Calculated properties

According to r2SCAN+rVV10, Rb2TeI2Cl4 (space group I4/mmm) has a V/N of 34.2 A^3/atom.

According to r²SCAN, Li2IrTl (space group F-43m) has a theoretical density of 10.69 g/cm³, a ΔE vs. competing phases of 151 meV/atom, an energy of cohesion of 3.21 eV atom⁻¹ and a DOS at the Fermi level of 0.31 per eV per atom.

According to r²SCAN, LaCd3 (space group Cmcm) has a V/N of 25.6 A^3/atom.

According to r2SCAN+rVV10, averaged at 300 K, Tl2NiSiSe4 (space group I4/mcm) has an average hole effective mass of 0.62 mₑ.

At the r²SCAN level, Bi2TeF4 (space group R-3m) shows a theoretical density of 8.71 g/cm³, a ΔE vs. competing phases of 136 meV/atom and an energy of cohesion of 3.40 eV atom⁻¹.

At the r²SCAN level, LiGa2 (space group P4/mmm) shows a magnetic moment of 0.00 μB per atom.

According to r2SCAN+rVV10, K3AgBr4 (space group R3m) (remark: without LO-TO splitting) has a maximum zone-center phonon frequency (no LO-TO splitting) of 148 cm-1.

At the Boltzmann equation in PET-MAD, on a structure that the potential relaxed and DFT didn't level, KInSnTe4 (space group Ama2) (temperature: 300) shows an average κL at 300 K (MLIP, BTE) of 0.88 W/m-K, a lattice contribution to the thermal conductivity at 300 K, maximum over all directions (Boltzmann transport, machine-learnt potential) of 1.86 W/m-K, a lattice thermal conductivity along the least conductive direction at 300 K (BTE, machine-learned potential) of 0.37 W/m-K, a max/min LTC anisotropy at 300 K (MLIP-BTE) of 5.04, an average isotopically pure lattice thermal conductivity at 300 K (BTE, machine-learning potential) of 0.89 W/m-K and an average phonon linewidth-to-frequency ratio at 300 K from the Boltzmann transport equation with a machine-learned interatomic potential of 4.1 %.

At the r²SCAN level, double perovskite lanthanum magnesium titanate shows a magnetic moment of 0.00 μB per atom.

At the r²SCAN level, Yb2PbH2 (space group I4/mmm) shows a calculated VBM–CBM gap of 0.00 eV.

At the r²SCAN level, LuCo3O6 (space group Cmcm) shows a formation enthalpy of -1.94 eV atom⁻¹.

According to r²SCAN, CaBeAl3 (space group I4mm) has a r2SCAN square-wire resistivity ρ (w = 8 nm, T = 300 K) of 24.7 uOhm cm.